Simulation summary

## Ca2NiVO6 in P4/mmm
DFT-PBEsol results
remark: doubtful
N(E) within ~0.2 eV of EF: 0.155 states/eV per atom

## HfCo2PtSi4 in Pm
DFT-PBE results
N(E) within ~0.2 eV of EF: 0.443 states/eV per atom

## Ta6C2N in P312, -1.5% biaxial strain in the (0001) plane
DFT-r2SCAN results
N(E) within ~0.2 eV of EF: 0.278 states/eV per atom

## Ga2AsSb in Cm
DFT-PBEsol results
N(E) within ~0.2 eV of EF: 0.346 states/eV per atom

## Cu2NiSn in Amm2, +2% biaxial strain in the (001) plane, other dimensions held
DFT-PBEsol results
N(E) within ~0.2 eV of EF: 0.450 states/eV per atom
energy relative to the unstrained structure: 10.05 meV/atom
mean in-plane normal stress in the tension-positive convention: 5.976 GPa

## ZrTe in P-6m2, +0.75% biaxial strain in the (0001) plane
revPBE results
remark: doubtful
N(E) within ~0.2 eV of EF: 0.172 states/eV per atom

## Hg2STe in Pmmn
SCAN results
N(E) within ~0.2 eV of EF: 0.414 states/eV per atom

## face-centered cubic Ti
DFT-PBEsol results
N(E) within ~0.2 eV of EF: 1.644 states/eV per atom
Fermi-surface average of vF: 3.561 10⁵ m/s
structural energy difference ΔE relative to the bcc phase: -46.94 meV/atom